compound & symmetry & case & functional & remark & result \\
\hline
interstitial F in amorphous In-Ga-Zn oxide (In:Ga:Zn = 2:1:1) & - & at a site where it rests at charge -1 as a fluoride ion, with F bonded to In at 2.11 Å, In at 2.30 Å, Fermi level at the conduction band minimum, against ½F2 & HSE06 (relaxed in HSE06) & a learned potential made the glass; not checked against measurements; one site in one model; includes a lasting rearrangement of the glass & formation energy at charge -1 -3.03 eV \\
ring-C6 adsorbed on Al-terminated γ-TiAl(110) & - & ring-C6: a ring of bare carbon atoms & r2SCAN+rVV10//rev-vdW-DF2 & the same calculation in rev-vdW-DF2 missed its lab check; the surface itself rearranges; the slab's lower magnetic state isn't used & formation energy referenced to gas-phase CH4 and H2 11.03 eV \\
Mo(321) with adsorbed SiBr & - & - & optB88-vdW//rev-vdW-DF2 & the same calculation in rev-vdW-DF2 missed its lab check & energy of formation from SiH4(g), HBr(g) and H2(g) -2.12 eV \\
Si vacancy near the interface of HfO2/SiO2 on Si0.75Ge0.25(001) strained to Si & - & 7.3 Å into the Si0.75Ge0.25 from interface 1, the upper (001) face of Si0.75Ge0.25 against SiO2, at a site bonded to 2 Ge + 2 Si, Fermi level at the VBM of Si0.75Ge0.25, against Si & hybrid DFT (HSE06) & one site in one model; not checked against measurements & formation energy of the defect with charge q = +2 3.83 eV \\
Cu(111) with adsorbed CH2C(O)CHCO & - & - & rev-vdW-DF2 & this method missed its lab check & energy of formation from CH4(g), H2O(g) and H2(g) 6.36 eV \\
Rh(111) with adsorbed cyclo-CCH(O)CH2CH2CCHCH2CH & - & - & optB88-vdW//rev-vdW-DF2 & the same calculation in rev-vdW-DF2 missed its lab check & energy of formation from H2O(g), CH4(g) and H2(g) 7.28 eV \\
OH on Hf/N-terminated HfN(100) & - & - & optB88-vdW//rev-vdW-DF2 & the same calculation in rev-vdW-DF2 missed its lab check; the program warned about an electronic state & formation energy referenced to gas-phase H2O and H2 -1.88 eV \\
single water molecule incorporated molecularly or as two hydroxyl groups in amorphous indium gallium zinc oxide (In:Ga:Zn = 4:1:1) & - & at a site beside a void where it rests at charge 0 as two hydroxyls, with O bonded to In at 2.06 Å, In at 2.18 Å, and O bonded to Zn at 1.98 Å, In at 2.10 Å, Fermi level at the conduction band minimum, against water vapour & hybrid DFT (HSE06) & a learned potential made the glass; not checked against measurements, and a related check on crystals missed; without dispersion; one site in one model; includes a lasting rearrangement of the glass & formation energy at charge 0 -1.93 eV \\
interstitial O2 molecule in amorphous In-Ga-Zn oxide (In:Ga:Zn = 2:1:2) & - & site adjoining a void, optimized at q = 0 to O2 of spin multiplicity 3, one O with a 2.36 Å bond to Zn, the other with no M–O bond, ε_F at the CBM, chemical potential from O2 gas & HSE06 (relaxed in HSE06) & a learned potential made the glass; not checked against measurements, and a related check on crystals missed; without dispersion; one site in one model & formation energy at charge 0 1.37 eV; formation energy at charge -1 0.97 eV; formation energy at charge -2 0.77 eV \\
F_O defect in a-Ga-Zn-O (Ga/Zn = 1/5) & - & oxygen position formerly bound to gallium (1.80 Å) and zinc (1.89, 1.98 Å), electron chemical potential at the CBM, atomic references ½F2 and ½O2 & HISS & a learned potential made the glass; not checked against measurements; one site in one model; the ion has left its site, so it's more like an interstitial near a neutral vacancy & formation energy at charge -1 0.91 eV \\
interstitial fluorine in amorphous indium gallium zinc oxide (In:Ga:Zn = 1:4:1) & - & averaged over sites, Fermi level at E_C, chemical potential from ½F2 & HISS & a learned potential made the glass; not checked against measurements & formation energy at charge -1 -4.04 eV \\
NH2 on CsCl-structured RuSi(110), mixed Ru/Si termination & - & - & optB88-vdW//rev-vdW-DF2 & the same calculation in rev-vdW-DF2 missed its lab check & formation energy referenced to gas-phase NH3 and H2 -0.36 eV \\
atomic B adsorbed on Ru(10-15) & - & - & optB88-vdW//rev-vdW-DF2 & the same calculation in rev-vdW-DF2 missed its lab check & formation energy referenced to gas-phase BH3 and H2 -1.67 eV \\
Cl_O defect in a-In-Ga-O (In/Ga = 1/5) & - & O site whose first shell was Ga at 1.89, 1.93, 2.06 and 2.28 Å, electron chemical potential at the CBM, atomic chemical potentials set by ½Cl2 and ½O2 & hybrid DFT (HSE06) & a learned potential made the glass; not checked against measurements; one site in one model; includes a lasting rearrangement of the glass & formation energy at charge -1 3.32 eV \\
interstitial Cl in amorphous InGaZnO4 of low density (5.24 g/cm³) & - & mean over sites, Fermi level at the conduction band minimum, against ½Cl2 & hybrid DFT (HSE06) & a learned potential made the glass; not checked against measurements & formation energy at charge -1 -1.37 eV \\
MoF* on Si-terminated Mo3Si(110) & - & - & RPBE//rev-vdW-DF2 & the same calculation in rev-vdW-DF2 missed its lab check & ΔE_f (vs. Mo(s), HF(g), H2(g)) -0.42 eV \\
CH3C adsorbate on a Sc/Si-terminated ScSi(010) slab (bulk axes c < a < b) & - & - & optB88-vdW//rev-vdW-DF2 & the same calculation in rev-vdW-DF2 missed its lab check & formation energy referenced to gas-phase CH4 and H2 1.92 eV \\
tantalum heminitride & P-31m, #162 & neutral Ta vacancy defect (Vac_Ta), element-rich limits at μ_i = μ_i(pure element) or where a vacancy formation energy reaches zero, other compounds neglected & optB86b-vdW on r2SCAN geometries & not checked against measurements & Ta-rich formation energy 2.67 eV; N-rich formation energy 1.12 eV \\
interstitial oxygen in amorphous indium gallium zinc oxide (In:Ga:Zn = 2:3:1) & - & site with a peroxide configuration at q = 0, O–Ga and O–In bonds of 1.89 and 2.37 Å on one O and 1.94 and 2.20 Å on the other, respectively, E_F at the CBM, referenced to ½O2 & HSE06 (relaxed in HSE06) & a learned potential made the glass; not checked against measurements, and a related check on crystals missed; one site in one model & formation energy at charge 0 1.02 eV; formation energy at charge -1 0.54 eV; formation energy at charge -2 -0.76 eV \\
O adatom on Si-terminated TaSi2(10-12) & - & - & RPBE//rev-vdW-DF2 & the same calculation in rev-vdW-DF2 missed its lab check; the surface itself rearranges & formation energy referenced to gas-phase H2O and H2 -1.01 eV \\
Mo(OH)(ads) on hex. MoSi2(10-11) (Si-term.) & - & - & rev-vdW-DF2 & this method missed its lab check & ΔE_f (vs. Mo(s), H2O(g), H2(g)) -0.44 eV \\
B2* on Al-terminated RuAl(100) & - & - & r2SCAN+rVV10//rev-vdW-DF2 & the same calculation in rev-vdW-DF2 missed its lab check & formation energy referenced to gas-phase BH3 and H2 0.14 eV \\
O-site N dopant in amorphous InGaZnO (In/Ga/Zn = 3/1/1) & - & oxygen position formerly bound to gallium (1.83 Å) and indium (2.07, 2.20 Å), electron chemical potential at the CBM, atomic references ½N2 and ½O2 & DFT (r2SCAN) & a learned potential made the glass; not checked against measurements, and a related check on crystals missed; one site in one model & formation energy at charge +1 5.00 eV \\
near-interface oxygen vacancy in a-HfO2/a-InGaZnO4 & - & distance to interface 1 = 1.8 Å, in a-HfO2, Hf coordination number 3, E_F − E_VBM(a-InGaZnO4) = 0, μ from the O2 molecule & DFT (r2SCAN) & one site in one model; a lower structure may be missing; not checked against measurements & formation energy of the defect with charge q = +2 -0.01 eV \\
AlCl4 on Al/Ni-terminated NiAl(110) & - & - & r2SCAN+rVV10//rev-vdW-DF2 & the same calculation in rev-vdW-DF2 missed its lab check & ΔE_f (vs. Al(s), HCl(g), H2(g)) -5.58 eV \\
CH3CCHCCH2 adsorbed on Co/Si-terminated CoSi2(110) & - & - & r2SCAN+rVV10//rev-vdW-DF2 & the same calculation in rev-vdW-DF2 missed its lab check & formation energy referenced to gas-phase CH4 and H2 4.35 eV \\
interstitial H near the interface of GeO2 on Ge(001) & - & 1.7 Å into the amorphous GeO2 from interface 1, bonded to 1 O at charge +1, bonded to 1 H at charge -1, Fermi level at the VBM of Ge, against H2 molecules & DFT (r2SCAN) & one site in one model; the H stays a proton, with its electrons on the stack's own atoms; not checked against measurements & formation energy of the defect with charge q = 0 0.63 eV \\
near-interface O vacancy in SiO2/Si3N4 & - & distance to interface 2 = 1.4 Å, in a-SiO2, Si coordination number 2, E_F − E_VBM(a-Si3N4) = 0, μ from the O2 molecule & hybrid DFT (HSE06) & one site in one model; the defect moves or rebonds away from this site; not checked against measurements & formation energy of the defect with charge q = 0 5.65 eV \\
Mo((CH3)3CNH)((CH3)3CN)(NH3) adsorbed on Mo/N-terminated β-Mo2N(001) & - & - & RPBE//rev-vdW-DF2 & the same calculation in rev-vdW-DF2 missed its lab check; the program warned about an electronic state & E_form using solid Mo and CH4, NH3 and H2 gases as references 6.72 eV \\
near-interface oxygen vacancy in a-HfO2/a-In2O3 & - & 5.3 Å into the amorphous In2O3 from interface 2, site bonded to 4 In, E_F at the VBM of amorphous In2O3, vs. O2 molecules & hybrid DFT (HSE06) & one site in one model; the defect moves or rebonds away from this site; not converged with the cell's size; a lower structure may be missing; not checked against measurements & formation energy of the defect with charge q = +2 -3.16 eV \\
Al(Me-amd)I adsorbed on Al/Sc-terminated Al3Sc(111) & - & Me-amd: N,N'-dimethylacetamidinate & optB88-vdW//rev-vdW-DF2 & the same calculation in rev-vdW-DF2 missed its lab check & formation energy relative to Al(s), CH4(g), NH3(g), HI(g) and H2(g) 0.56 eV \\
Rh(CO)2 on Al/Rh-terminated RhAl(110) & - & - & r2SCAN+rVV10//rev-vdW-DF2 & the same calculation in rev-vdW-DF2 missed its lab check & E_form using solid Rh and CH4, H2O and H2 gases as references 2.59 eV \\